First-principles data

According to DFT-LDA, intermetallic AuCuGaAl [F4̄3m, No. 216] has an atomic volume of 14.4 Å³/atom.
According to MACE-MPA-0 (machine-learned potential), ordered Ge₀.₅Sn₀.₅Se₀.₂₅Te₀.₇₅ [C2/m, No. 12] has an E_f of -0.22 eV per atom.
According to GGA-PBEsol, copper molybdenum fluoride (CuMoF₆) [R3̄, No. 148] has an E_f of -2.12 eV per atom.
At the AM05 level, intermetallic Ni₂PdIn₄ [R3̄m, No. 166] shows an E_f of -0.07 eV per atom.
At the r²SCAN level, rubidium uranium bromide (Rb₂UBr₆) [Fm3̄m, No. 225] shows a largest local magnetic moment (spin contribution) of 2.134 μ_B.
At the HSE level, Hf₃BN₂ [Immm, No. 71] shows a calculated energy gap of 0.00 eV.
At the DFT-LDA level, intermetallic Pt₃Ni₃Cd₂ [Pmmm, No. 47] shows a DOS near E_F (about ±0.2 eV) of 1.061 states/eV per atom, a spin polarisation in the vicinity of the Fermi level of -29.63 % and a largest local magnetic moment (spin contribution) of 0.487 μ_B.
At the HSE level, Lu₃O₄At [P4/mmm, No. 123] shows a calculated energy gap of 2.66 eV.
At the PET-OMAD-S (machine-learned potential) level, La₂AsBi [Fd3̄m, No. 227] shows a bulk modulus B_0 of 50 GPa.
According to r²SCAN, yttrium cobalt arsenide (Y₂Co₅As₂) [P4/mmm, No. 123] (on the lattice of Y2Co5P2) has a net magnetic moment μ of 0.43 Bohr magnetons per atom.
At the r²SCAN level, Na₂MgCl₂Br₂ [Cmmm, No. 65] (remark: without LO-TO splitting) shows an ω_max(Γ) of 284 cm⁻¹.
At the r²SCAN level, intermetallic Mn₄CuAgGa₂ [Pm, No. 6] (on the lattice of V4CuAgGa2) shows a net magnetic moment μ of 1.79 Bohr magnetons per atom.
According to PBE0, lanthanum scandium aluminum oxide (LaScAl₂O₆) [P3̄m1, No. 164] (+1.5% uniaxial strain along [11-20], other dimensions held) has a strong-absorption edge at α = 10 × 10⁴ cm⁻¹ of 6.312 eV, an optical reflectance for 589 nm light of 9.179 %, a n(589 nm) of 1.869, an optical extinction coefficient at a wavelength of 589 nm of 0.000, a n(193 nm) of 2.333 and an optical extinction coefficient at a wavelength of 193 nm of 0.199.
According to r²SCAN, silver aluminum sulfide (AgAl₂S₄) [P4̄2m, No. 111] has an atomic volume of 22.0 Å³/atom.
At the HSE06+D3(BJ) level, tantalum titanium selenide (TaTiSe₄) [P2/m, No. 10] (remark: doubtful: it includes the strain energy of another functional's geometry) shows an E_f of -1.07 eV per atom.
According to r2SCAN-L, TaTiV2Pd12 [I4/mmm] has a DOS near E_F (about ±0.4 eV) of 0.530 states/eV per atom and a largest local magnetic moment (spin contribution) of 1.761 μ_B.
At the rMS-RPBEl level, neptunium osmium silicide (NpOs₂Si₂) [I4/mmm, No. 139] shows a DOS near E_F (about ±0.2 eV) of 1.821 states/eV per atom, a spin polarisation in the vicinity of the Fermi level of 70.85 % and a largest local magnetic moment (spin contribution) of 3.296 μ_B.
At the LDA+U level, holmium nickel boride (HoNi₃B₂) [P6/mmm, No. 191] (remark: not the ground state) shows a spin polarisation in the vicinity of the Fermi level of 8.42 % and a largest local magnetic moment (spin contribution) of 3.969 μ_B.
According to GGA-PBEsol, Ba6SnO8 [Fm-3m] has an isotropic shear modulus μ (Hill approximation) of 37.50 GPa, a modulus of elasticity (Hill average) of 97.21 GPa, a single-crystal elastic constant C11 of 136.4 GPa, a single-crystal elastic constant C12 of 51.01 GPa and a single-crystal elastic constant C44 of 34.39 GPa.
According to PET-MAD-S 1.6 (machine-learned potential), Mg2Ag3PdAl4 [P1] (+2.4% uniaxial strain along [100]) has an atomic volume of 17.2 Å³/atom.
At the HSE06+D3(BJ) level, C₂H₂BClF₃N [P1̄, No. 2] shows a calculated energy gap of 6.44 eV.
According to BLYP, lanthanum carbide (LaC₂) [C2/m, No. 12] has a DOS near E_F (about ±0.2 eV) of 0.161 states/eV per atom.
According to r²SCAN, HfNi3Si4 [Pm] (-4.5% biaxial strain in the (010) plane, other dimensions held) has an average distance from each atom to its closest neighbor of 2.272 Å, a minimum first-shell coordination distance d_min of Ni of 2.195 Å and a maximum first-shell bond length around nickel of 2.434 Å.
According to GGA-PBEsol, iron carbide (Fe₂C) [I4/mcm, No. 140] (at 4 GPa) has a length of lattice vector a of 4.736 Å, a lattice parameter c of 4.437 Å, a theoretical density of 8.254 g/cm³, an average distance from each atom to its closest neighbor of 2.066 Å, a minimum first-shell coordination distance d_min of C of 2.066 Å and a maximum first-shell bond length around carbon of 2.219 Å. Experimentally, Fe2C (phase not stated) at ambient pressure has a density of 7.185 g/cm³ (X-ray).